Calculated properties

compound & symmetry & case & theory & remark & result \\
\hline
Co$_3$PdNi$_6$ & No. 11 & - & DFT-PBEsol & - & mean density of states in a window of roughly ±0.4 eV centred on E$_F$ 1.214 states/eV per atom; spin polarisation of the electronic states near the Fermi level -64.45 %; largest atomic spin magnetic moment 1.783 Bohr magnetons \\
AgSO$_4$ & No. 2 & $\mathrm{V_{O}}^{0}$ (site 4 of 4), 36-atom cell & DFT-r2SCAN & - & mean outward displacement of first-shell atoms from the defect site -0.485 angstrom; displacement d$_{max}$ of the most displaced host atom 1.356 angstrom \\
D022 MoNi$_3$ (100) surface & No. 139 & 3.5 Å film & DFT-PBEsol & - & calculated bandgap energy 0.00 eV \\
Ni6Zn2C & Fm-3m & neutral Zn vacancy, 36-atom cell & vdW-DF3-opt1 & - & mean density of states in a window of roughly ±0.4 eV centred on E$_F$ 0.832 states/eV per atom \\
KHO & No. 14 & $\mathrm{He_{i}}^{0}$, 24-atom cell, from the pure elements & mBEEF & doubtful: it includes the strain energy of another functional's geometry & formation enthalpy 0.49 eV \\
Nb$_2$FeNiSn$_2$ & No. 122 & - & DFT-r2SCAN & - & volume 17.6 Å^3/atom \\
MgZrPdZn & F-43m & (110) surface, 18.3 Å film & TM & - & vacuum work function 3.94 eV \\
LaYScAlO6 & R3 & - & DFT-PBEsol & - & volume 12.3 Å^3/atom \\
CrAl$_4$ & - & film, in (101) orientation,, about 12 Å thick ({215} on the underlying tetragonal axes), with In for the outermost Al & DFT-HSE06 & - & magnetization M 0.58 Bohr magnetons per atom \\
VNi$_5$ & No. 12 & - & DFT-PBEsol & - & bulk modulus B$_0$ 240 GPa \\
Ti$_2$Sn (001) surface & No. 139 & 9.0 Å film & MACE-MPA-0 (machine-learned potential) & - & E$_{surf}$ 2.26 J/m^2 \\
Mg$_2$Sc$_3$Cu & No. 123 & $\mathrm{Li_{Mg}}$, 1 in 8 & DFT-r2SCAN & - & unit cell dimension a 3.282 angstrom; unit-cell parameter c 11.82 angstrom; mean dopant-site bond length (CN = 12) 3.213 angstrom; atomic volume change ΔΩ/Ω$_0$ -0.729 % \\
FeCo$_2$Pt & - & film, in (100) orientation,, about 7 Å thick & PBEsol+DMFT & - & largest screened d-shell local moment in the paramagnetic phase 2.769 Bohr magnetons; largest unscreened (instantaneous) d-shell local moment 2.926 Bohr magnetons \\
tetragonal HK$_2$RbTe & No. 123 & - & PET-OMat-S (machine-learned potential) & - & Hill shear modulus 7.90 GPa; Young's modulus (Voigt–Reuss–Hill average) 19.84 GPa; C$_{11}$ 27.91 GPa; C$_{12}$ 10.91 GPa; C$_{13}$ 5.61 GPa; C$_{33}$ 23.12 GPa \\
MoRu$_7$Co$_2$ & No. 8 & - & DFT-r2SCAN & - & unit cell dimension a 9.615 angstrom; cell length b 2.683 angstrom; unit-cell parameter c 10.15 angstrom \\
GaTaO$_4$ (010) surface & No. 33 & 9.3 Å film & HSE12 & - & VBM depth below vacuum 9.47 eV \\
Zr2Se3Te & - & neutral Se vacancy (site 3 of 3) in a sheet, 24-atom cell, from the pure elements & DFT-r2SCAN & - & formation enthalpy 3.05 eV \\
Ga$_6$AlAsSb$_6$ & No. 160 & $\mathrm{V_{Ga}}^{0}$ (site 6 of 6), 42-atom cell, from the pure elements & MACE-MPA-0 (machine-learned potential) & - & formation enthalpy 1.66 eV \\
Mg$_2$C$_3$ & No. 12 & - & PBEsol0 & - & calculated maximum bandgap in the neighbourhood of the Fermi energy 3.075 eV; calculated highest occupied to lowest unoccupied eigenvalue gap 3.075 eV \\
ordered Mg$_{0.25}$Cd$_{0.25}$Zn$_{0.5}$O & No. 38 & - & DFT-r2SCAN & - & unit cell dimension a 3.321 angstrom; cell length b 7.856 angstrom; unit-cell parameter c 8.274 angstrom \\
CaZnSi$_2$N$_4$ & No. 82 & - & MACE-MPA-0 (machine-learned potential) & - & Hill shear modulus 79.48 GPa; Young's modulus (Voigt–Reuss–Hill average) 204.8 GPa; C$_{11}$ 310.5 GPa; C$_{12}$ 93.63 GPa; C$_{13}$ 137.3 GPa; C$_{33}$ 159.9 GPa \\
Ti$_5$Ir$_6$Zn (001) surface & No. 71 & 18.5 Å film & DFT-r2SCAN & - & avg. NN distance r$_{NN}$ 2.615 angstrom; distance between the top and bottom atomic planes of the slab 17.14 angstrom; shortest nearest-neighbor distance 2.489 angstrom \\
VCrB$_2$ & No. 38 & $\mathrm{v_{V}}^{0}$, 28-atom cell & optB88-vdW & - & mean density of states in a window of roughly ±0.4 eV centred on E$_F$ 0.445 states/eV per atom \\
Rh$_5$Zn$_4$Si (110) surface & No. 123 & 8.3 Å film & r²SCAN+SOC & - & mean density of states in a window of roughly ±0.2 eV centred on E$_F$ 0.511 states/eV per atom \\
CaZn$_2$Bi$_2$ & No. 164 & - & DFT (LDA) & doubtful: it includes the strain energy of another functional's geometry & formation energy from the elements -0.26 eV atom⁻¹ \\
BaCo2Ge2 & I4/mmm & - & DFT-r2SCAN & - & calculated bandgap energy 0.00 eV \\
Y$_8$IrZn$_2$ & No. 2 & - & r²SCAN+D3(BJ)-ATM & - & mean density of states in a window of roughly ±0.4 eV centred on E$_F$ 0.769 states/eV per atom \\
CuHf$_2$Bi$_3$ & No. 115 & $\mathrm{Sb_{Bi}}$ (8-fold site), 1 in 12 & MS1 & - & mean density of states in a window of roughly ±0.4 eV centred on E$_F$ 0.568 states/eV per atom \\
Ag$_2$FeGeSe$_4$ & No. 31 & $\mathrm{Ge_{i}}^{0}$, 32-atom cell, from the pure elements & TM & doubtful: it includes the strain energy of another functional's geometry & formation enthalpy 0.90 eV \\
La2Pd2Ge & P4/mbm & (100) surface, 11.3 Å film & DFT-HSE06 & doubtful & mean density of states in a window of roughly ±0.2 eV centred on E$_F$ 0.401 states/eV per atom \\
KZrF$_5$ (001) surface & No. 71 & 4.6 Å film & DFT (LDA) & - & VBM depth below vacuum 8.93 eV \\
SiS$_2$ & - & freestanding sheet & HISS & - & VBM depth below vacuum 7.47 eV \\